mBEEF run on Al4AgPt2Co [No. 47] (remark: doubtful: it includes the strain energy of another functional's geometry) finished: E_form = -0.76 eV per atom
OFR2 run on Al3S4 [No. 215] finished: V/N = 19.8 Å^3/atom
DFT (PBEsol) run on GaAlS2Te [No. 78] finished: E_form = -0.71 eV per atom
r2SCAN meta-GGA run on In5RhSc [No. 123], uniaxial strain ε = -0.5% along [100] finished: DOS near EF (about ±0.2 eV) = 0.296 states/eV per atom, elastic strain energy = 0.241 meV/atom, uniaxial stress (tension positive) = -0.595 GPa
HSE06+D3(BJ) run on C20H20F6O4PS12 [No. 2], uniaxial strain ε = +1.5% along [010] finished: computed bandgap = 0.00 eV
r2SCAN meta-GGA run on Cs2ZnClI3 [Immm] finished: E_form = -1.50 eV per atom
r2SCAN meta-GGA run on Mn4Ni5 [I4/mmm], +3% biaxial strain in the (001) plane, other dimensions held (remark: not the ground state) finished: DOS near EF (about ±0.2 eV) = 0.574 states/eV per atom, spin polarization near EF = -43.23 %, highest spin moment of any atom = 3.835 Bohr magnetons
PBEsol+DMFT run on NiAg9Ta2 [No. 139], I4/mmm ordered phase, 56% dissimilar pairs finished: maximum dynamically screened moment of a d shell in the paramagnetic state = 0.401 Bohr magnetons, maximum instantaneous local moment of a d shell = 0.991 Bohr magnetons, quasiparticle mass enhancement factor m*/mb = 1.329
r2SCAN meta-GGA run on Bi2Fe2Cs [No. 139] finished: DOS near EF (about ±0.2 eV) = 0.449 states/eV per atom, spin polarization near EF = -33.00 %, highest spin moment of any atom = 2.892 Bohr magnetons
PET-OMat-S (machine-learned potential) run on ordered YSc0.5Al0.5N2 [No. 25] finished: softest optical mode frequency at q = 0 (negative if unstable) = -247.8 cm^-1
HSE06+D3 run on C8H6N2O2S4 [No. 2], pressurized to 6 GPa finished: computed minimum direct band gap = 1.360 eV, directional harmonic mean hole mass ⟨1/mh*⟩⁻¹ = 0.425 m0
MS-B86bl run on CoCrRhSe4 [Cm], spins parallel finished: highest spin moment of any atom = 2.761 Bohr magnetons
HSE06 hybrid DFT run on NiMnBaP2 [No. 119], strained +3% in shear between [001] and [100] finished: DOS near EF (about ±0.2 eV) = 0.247 states/eV per atom
WC run on Y2SrSe4 [No. 10] finished: V/N = 29.2 Å^3/atom
HSE06 hybrid DFT run on CoLi4N2 [No. 71] finished: softest optical mode frequency at q = 0 (negative if unstable) = 154.8 cm^-1
r2SCAN meta-GGA run on NbNi7 [Fm-3m] finished: net spin moment = 0.27 μB per atom